First-principles data

Na6LiSc14As7S14 (R-3), (11-26) surface; r2SCAN; surface energy per unit area: 0.7 J/m^2
Ir2SnSb (iridium tin antimonide) (Pmc21), (100)-oriented surface; r2SCAN; surface energy per unit area: 1.6 J/m^2
NaCaPbInSe4 (Imma), (010)-oriented surface; r2SCAN; surface energy per unit area: 0.4 J/m^2
TmS2 (thulium sulfide) (P4/nmm), (110)-oriented surface; r2SCAN+rVV10; surface energy per unit area: 0.8 J/m^2